First-principles data

| crystal | symmetry | case | functional | V/N [Å³ per atom] |
|---|---|---|---|---|
| BiIrTi6 | Pm-3, #200 | (001)-plane biaxial strain: +1% | hybrid DFT (HSE06) | 17.0 |
| LaRuSi$_3$ (lanthanum ruthenium silicide) | I4mm | - | hybrid DFT (HSE06) | 17.9 |
| Ba1 Ca1 Ge1 S4 | #11 | - | DFT (r2SCAN) | 25.7 |
| Y$_3$Au$_3$Ag$_3$Al$_2$Ga | Imm2 | +2.4% axial strain in the [001] direction | DFT-PBEsol | 19.1 |